BaMg2Ga2N4 [Cm] was studied in r²SCAN, where its κL along the highest-κ direction at 300 K (r2SCAN, BTE) equals 11.11 W m⁻¹ K⁻¹. Within HSE06, HfCa₂O₄ [No. 55] is found to have a calculated electronic band gap of 5.47 eV. In₃BiTe₂ [No. 139] was studied in r2SCAN+rVV10, where its incompressibility equals 49 GPa. Ta₃Te₂ [No. 139] was studied in r2SCAN+D4, where its calculated electronic band gap equals 0.00 eV.